1. CoPd2Si6 (Immm): optB86b-vdW electronic density of states near the Fermi level (within about 0.2 eV) 0.239 states/eV per atom
2. Ni6TlAlN2 (P4/mmm), +2.25% biaxial strain in the (001) plane, other dimensions held: DFT-r2SCAN electronic density of states near the Fermi level (within about 0.2 eV) 0.515 states/eV per atom, strain energy per atom 15.11 meV/atom, ⟨σ_∥⟩ (tension positive) 9.048 GPa